Simulation summary

Within GGA-PBEsol, Zr2SiGeO8 [I-4m2] is found to have an average volume per atom of 11.3 Å^3/atom. Within rev-vdW-DF2, AlIn3N2P2 [Amm2, no. 38] is found to have an average volume per atom of 19.3 Å^3/atom. Within vdW-DF-cx, Cu3Ga2LaO6 [C2/m, no. 12] is found to have an average volume per atom of 13.1 Å^3/atom. SSeZn2 [I-42d, no. 122] ((110) biaxial strain, ε = +1%) was studied in r²SCAN+D4, where its average volume per atom equals 21.1 Å^3/atom.